Simulation summary

We ran r2SCAN+rVV10 on C15H10BrFO (space group P-1, No. 2) and found that its hole effective mass at 11° from the b axis is 5.6 m₀, its effective hole mass along a direction tilted 11° from the normal to the b–c plane is 19 m₀ and its m* of holes at 6° from the c-axis is 47 m₀.
When La2 S6 Tl3 U1 (space group C2/m, No. 12) is calculated with r2SCAN+rVV10, the hole effective mass along the b axis is 7.2 m₀, the effective hole mass along a direction tilted 2° from the normal to the b–c plane is 8.8 m₀ and the m* of holes at 2° from the c-axis is 27 m₀.
We ran r2SCAN+rVV10 on F8 O1 Sb2 (space group P2/c, No. 13) and found that its hole effective mass at 2° from the a axis is 15 m₀.
When Cd2 I1 P3 (space group C2/c, No. 15) is calculated with r2SCAN, the hole eff. mass (7° from ab-plane normal) is 0.44 m₀, the hole effective mass at 7° from the a axis is 0.82 m₀ and the hole effective mass along the b axis is 1.2 m₀.
When Na1 O6 Rb1 Ta2 (space group P4/mmm, No. 123) is calculated with r2SCAN, the hole eff. mass (ab plane) is 2.0 m₀ and the hole effective mass along [001] is 2.2 m₀.
We ran r2SCAN on Ti2Pt2InBi (space group I-42d) and found that its hole eff. mass (ab plane) is 1.4 m₀ and its hole effective mass along [001] is 1.4 m₀.
When Ag2 Cd1 S2 Se2 Sn1 (space group Fmm2, No. 42) is calculated with r2SCAN+rVV10, the m_h* along a is 0.22 m₀, the hole effective mass along [001] is 1.1 m₀ and the hole effective mass along the b axis is 5.1 m₀.
When ZnSe (zinc(II) selenide) (space group P6_3mc, No. 186) is calculated with r2SCAN, the hole eff. mass (ab plane) is 0.95 m₀ and the hole effective mass along [001] is 1.2 m₀. In experiments on ZnSe (F-43m), the hole mass is 0.6 m_e (density-of-states). In experiments on ZnSe (phase not stated), the hole mass is 0.6 m_e (300 K, zincblende and wurtzite not distinguished).